{"compound": "Sc3In2N5", "space_group": "C2/m", "method": "GGA-PBE", "compression modulus [GPa]": 182}
{"compound": "cubic InP", "space_group": "F-43m", "method": "AM05", "compression modulus [GPa]": 64, "measured": "bulk modulus = 73 GPa"}
{"compound": "Sc2InAlN4", "space_group": "Cm", "method": "MACE-MPA-0+D3(BJ) (machine-learned potential)", "compression modulus [GPa]": 218}
{"compound": "NaKH2", "space_group": "P4/mmm", "method": "GGA-PBE", "compression modulus [GPa]": 17}